| Compound | Symmetry | Method | Remark | Transverse sound velocity vt of the polycrystalline aggregate [km/s] | Elastic-constant Debye temperature TD [K] |
|---|---|---|---|---|---|
| triclinic Al₂K₂S₃Se | P1, #1 | PET-MAD-S 1.6 (machine-learned potential) | - | 1.777 | 188.3 |
| BaYZn3Ag | Cc | PET-OMat-S (machine-learned potential) | - | 1.796 | 205.2 |
| HgZn4Se4Te | Imm2 | DFT (LDA) | - | 2.034 | 235.0 |
| cubic Ir₂Si | Fm3̄m, #225 | AM05 | - | 2.199 | 302.6 |
| cubic In₅Mg₃Pt₄ | P4̄3m, #215 | PET-OMat-S (machine-learned potential) | - | 1.234 | 148.9 |
| monoclinic In₂S₂Se | Cc, #9 | DFT-PBEsol | - | 1.686 | 186.0 |
| Cs2TeBr4I2 | I4/mmm | DFT-PBEsol | - | 1.133 | 111.2 |
| triclinic AsBiO₈Ta₂ | P1̄, #2 | DFT-PBEsol | - | 2.512 | 350.3 |
| orthorhombic Lu₂S₂Te | Immm, #71 | DFT-PBEsol | - | 2.062 | 227.2 |
| monoclinic AsCo₂S₂Sb | P2₁, #4 | PET-OMat-S+D3(BJ) (machine-learned potential) | - | 3.700 | 493.7 |
| La3NOSeS | Cm | SevenNet-0 (machine-learned potential) | - | 2.127 | 245.6 |
| tetragonal Cd₃Pt | P4/mmm, #123 | DFT (r2SCAN) | doubtful: two programs disagree under PBEsol | 1.136 | 143.1 |
| monoclinic GeO₈Si₂Sn | P2/m, #10 | DFT (r2SCAN) | - | 5.329 | 840.9 |
| orthorhombic Br₃ClF₄KRb₃ | Amm2, #38 | DFT-PBEsol | - | 1.516 | 172.6 |
| FePb2 | P42/mnm | DFT-PBEsol | not the ground state | 1.768 | 201.0 |
| InAl2NAs2 | Cm | hybrid DFT (HSE06) | - | 3.188 | 394.0 |
| monoclinic Cu₄GeS₆Sn | Cm, #8 | PET-OMAD-S (machine-learned potential) | - | 2.371 | 298.9 |
| Al3PAsSb | P3m1 | DFT-PBEsol | - | 3.201 | 367.5 |
| orthorhombic Nb₂Ta₄V | Cmmm, #65 | hybrid DFT (HSE06) | - | 2.199 | 283.2 |
| triclinic Cl₃I₃In₂Pb | P1, #1 | DFT-PBEsol | - | 0.847 | 86.76 |
| orthorhombic Br₄CsCu₂Li | I222, #23 | DFT-PBEsol | - | 1.009 | 107.3 |
| Y2In2SeS5 | P1 | DFT-PBEsol | - | 2.063 | 240.4 |
| scheelite-type yttrium orthovanadate | - | DFT-PBEsol | - | 3.537 | 520.9 |
| trigonal B₃GaN₄ | P3m1, #156 | GFN1-xTB (tight binding) | - | 6.573 | 1116 |